DFT results

We ran transition-state theory on ωB97M-V//r²SCAN+rVV10 on the reaction O-H* + SiMe3(OMe) → O-SiMe3* + MeOH (SiMe3(OMe) = methoxytrimethylsilane) on amorphous SiO2 surface bearing 4.1 OH groups per nm² (supercell area 1.45 nm², p_gas = 10 Pa) (remark: not checked against measurements; one patch of a glass that a learned potential made; the slab has a lower form) and found that its Arrhenius activation energy for product desorption into the gas phase at 250 °C is 0.35 eV and its log10 of the rate coefficient for desorption of the gaseous product in s⁻¹ at 250 °C is 12.4. When nitrogen substituting for oxygen in amorphous InGaZnO4 with a low density of 4.75 g/cm³ (O site originally coordinated by Ga (1.80 Å) and two Zn (1.91 and 2.10 Å)) is calculated with r²SCAN (remark: a learned potential made the glass; not checked against measurements, and a related check on crystals missed; one site in one model), the energy of the oxygen vacancy filling reaction with half a molecule of N2 (defect charge 0 unfilled and -1 filled, Fermi level at the conduction band minimum, negative if favoured) is 0.71 eV and the energy of the oxygen vacancy filling reaction with half a molecule of N2 (defect charge +2 unfilled and -1 filled, Fermi level at the conduction band minimum, negative if favoured) is -0.88 eV.